Within vdW-DF3-opt2, La4Ir2I3 [R-3m] is found to have a density of 7.49 g/cm³, an energy above competing phases of 196 meV/atom and a states at Fermi level of 0.88 per eV per atom.
Within r2SCAN+rVV10, Ta4CoAs [P4/mcc] is found to have a density of 14.85 g/cm³, an energy above competing phases of 76 meV/atom, a cohesive energy of 7.23 eV/atom and a states at Fermi level of 0.38 per eV per atom.
Within r2SCAN, ZrCuSiAs-type LaZnAsO is found to have a density of 6.44 g/cm³, an energy above competing phases of -132 meV/atom and a cohesive energy of 4.86 eV/atom.
Within r2SCAN, Fe6AlB2 [Immm] is found to have a density of 6.85 g/cm³, an energy above competing phases of 89 meV/atom, a cohesive energy of 5.03 eV/atom and a states at Fermi level of 0.50 per eV per atom.
PbAl2S4 [Cccm] was studied in r2SCAN+rVV10, where its density equals 4.02 g/cm³, its energy above competing phases equals 13 meV/atom and its cohesive energy equals 4.39 eV/atom. When PbAl2S4 (tetragonal) is measured, the density is 4.05 g/cm³ (X-ray density).
Within r2SCAN+U, Mg2MnNb2O8 [C2/c] is found to have a density of 4.68 g/cm³ and an energy above competing phases of 4 meV/atom.
Within optB86b-vdW, (NO2)PtF6 [Cmmm] is found to have a density of 4.50 g/cm³ and an energy above competing phases of -78 meV/atom.
W2AlSi3 [P4mm] was studied in PBEsol, where its density equals 9.63 g/cm³, its energy above competing phases equals 8 meV/atom and its states at Fermi level equals 0.34 per eV per atom.